DFT results

formula  symmetry  theory  result
ZrPdBi  F-43m  r²SCAN+rVV10  E_f -0.48 eV/atom
strontium aluminum niobium oxide Sr₂AlNbO₆  Fm3̄m  DFT-r2SCAN  self-trapping energy of the hole polaron 0.22 eV; depth of the in-gap state of the self-trapped hole 1.02 eV